First-principles data

compound  symmetry  system  functional  remark  result
KGeH3  P2_1/m, no. 11  -  GGA-PBEsol  -  lowest zone-center optical phonon frequency (negative if imaginary) 63.73 cm-1
4Hb-TaSe2  P63/mmc  Ru substituting for Ta (site 2 of 2), 1 in 12  PBEsol+DMFT  -  max. long-lived d moment (PM state) 0.000 μB; largest instantaneous d-shell magnetic moment 1.519 μB
B2NAs  C2, no. 5  2D sheet, 1 monolayer  r²SCAN+D3(BJ)  -  ⟨dNN⟩ 1.593 Å; thickness between the outermost atoms 2.260 Å; length of lattice vector a 4.997 Å; cell parameter along the b axis 5.100 Å
PtAg2Cu4  R3m, no. 160  (11-20) face, film thickness 6.8 Å  HSE  doubtful: it includes the strain energy of another functional's geometry  surface energy γ 1.26 J m-2
YPd4Sb2  P42/mnm  -  BLYP  -  DOS within ~0.4 eV of EF 0.508 states/eV per atom
YbCuSb  P6_3/mmc, no. 194  Pd substituting for Cu, 1 out of 8  r²SCAN  -  length of lattice vector a 4.436 Å; length of lattice vector c 7.920 Å; average distance from the dopant site to its 3 nearest neighbors 2.628 Å; volume change per atom 0.874 %
HgZnSe2  P1  neutral Se vacancy (site 3 of 4), 32-atom cell  r²SCAN  -  average outward relaxation of the first-neighbor shell around the defect -0.159 Å; displacement d_max of the most displaced host atom 0.865 Å
CdZn2Te3  Imm2, no. 44  -  PET-OMat-S (machine-learned potential)  without LO-TO splitting  highest Γ-point phonon frequency 168 cm-1